Simulation summary

Calculations on GdNaO2 (101) (space group #141) (outermost layer Na, subsurface O) with r2SCAN yield a depth of empty surface states below the conduction band minimum of 0.67 eV and a mean in-plane tensile surface stress of 0.2 N/m.
Calculations on an yttrium self-interstitial in F3Y (space group #176) with r2SCAN with HSE06 band edges yield a number of unpaired spins in charge state +3 of 0.00, a number of unpaired spins in charge state +2 of 1, a number of unpaired spins in charge state +1 of 2, a number of unpaired spins in charge state 0 of 1, a number of unpaired spins in charge state -1 of 0.00 and a number of unpaired spins in charge state -3 of 0.00.
Calculations on a small hole polaron in Ag2BrNO3 (space group #62) with r2SCAN (remark: By its imaginary polar vibration the perfect crystal would distort at 0 K, and these numbers are for the undistorted form) yield an energy gain upon self-trapping of 0.49 eV, a trap level above the valence band edge of 1.41 eV, a lattice distortion energy of 0.92 eV and a migration barrier of 0.22 eV.
Calculations on O5Ti2V (132) (space group #15) (outermost layer O5Ti2V, subsurface O5Ti2V, from the bulk band edges) with HSE06 yield an ionization potential (IP) of 4.83 eV.
With r2SCAN, we obtain for the neutral indium vacancy in In2OY4 (space group #11) (in the indium-rich limit, 2e position at fractional coordinates 0.69, 0.25, 0.03) an E_f of 2.41 eV.
With r2SCAN, we obtain for a random solid solution of (Gd0.625Y0.375)2WO6 (space group #19) an enthalpy of formation of -3.26 eV atom⁻¹.
Calculations on interstitial O in sillimanite (Al2SiO5) (space group Pnma) with r2SCAN with HSE06 band edges yield a charge-state transition level (2+/+) referenced to the VBM of 0.77 eV, a charge-state transition level (2+/+) under the CBM of 6.31 eV, a charge-state transition level (+/0) referenced to the VBM of 1.64 eV, a charge-state transition level (+/0) under the CBM of 5.43 eV, a charge-state transition level (0/-) referenced to the VBM of 2.88 eV and a charge-state transition level (0/-) under the CBM of 4.19 eV.
With r2SCAN, we obtain for the neutral vanadium vacancy in Al20PrV2 (space group #227) (V-rich limit) a ΔEf without atomic relaxation of 2.27 eV and a change in total magnetization ΔM (4f moments not counted) of 0.0 μ_B.
Calculations on AsTiZr (101) (space group #139) (outermost layer Zr, subsurface Ti) with r2SCAN yield a work function φ of 3.64 eV.
Calculations on a random solid solution of GdTi0.25Fe0.75O3 (space group #62) with HSE06 yield a calculated energy band gap of 1.58 eV.
With r2SCAN with HSE06 band edges, we obtain for interstitial Te in Sr2TeF2 (space group I4/mmm) (remark: further charges may be stable) a zero-phonon line energy E_ZPL for capture of an electron by the defect with charge -1 of 0.20 eV, a Franck–Condon shift for electron capture at charge -1 of 0.59 eV, a mean phonon energy Eph for capture of an electron by the -1 charge state of 28 meV, a lower limit of the Huang-Rhys parameter for electron capture at q = -1 of 20.9 and a configuration-coordinate crossing-point barrier for electron capture by the -1 charge state of 0.06 eV.
With r2SCAN, we obtain for the (001) surface of Zn3BeSe4 (space group I-42m) (ending in half a plane of Zn over 2 Se) an outward shift δz of outer Zn atoms with respect to mid-slab of -1.16 Å.
Calculations on carbon incorporated on the arsenic sublattice in As4CdGeIn2 (space group #121) with HSE06 yield a charge-state transition level (0/-) referenced to the VBM of 0.02 eV and a charge-state transition level (0/-) under the CBM of 0.45 eV.
Calculations on Al on Mg's site in Mg3HgS4 (space group Pmn21) (site 2a at 0 0.17 0, in the growth that favours it most) with r2SCAN with HSE06 band edges (remark: further charges may be stable) yield an E_form at the VBM (q = +1) of -1.87 eV, an E_form at the VBM (q = 0) of 0.90 eV, an E_form at the VBM (q = -1) of 4.33 eV, an E_form at the VBM (q = -2) of 7.82 eV and an E_form at the VBM (q = -3) of 10.96 eV.
Calculations on the ruthenium vacancy in P4RuSi4 (space group #1) with HSE06 (remark: further charges may be stable) yield a charge-state transition level (0/-) referenced to the VBM of 1.24 eV, a charge-state transition level (0/-) under the CBM of 1.00 eV, a charge-state transition level (-/2-) referenced to the VBM of 1.55 eV and a charge-state transition level (-/2-) under the CBM of 0.69 eV.
With r2SCAN+rVV10 with HSE06 band edges, we obtain for Cl on O's site in MoO3-II (space group P21/m) (site 2e at 0.23 0.25 0.45) (remark: further charges may be stable) a zero-phonon line for hole capture in charge state 0 of 2.15 eV, a lattice relaxation energy for hole capture by the 0 charge state of 0.60 eV, an average phonon energy for hole capture in charge state 0 of 82 meV, a Huang–Rhys factor (lower bound) for hole capture in the 0 charge state of 7.3, a classical nonradiative hole-trapping barrier (defect charge 0 before capture) of 1.00 eV and a luminescence band maximum for radiative capture of a hole by the defect with charge 0 of 1.55 eV.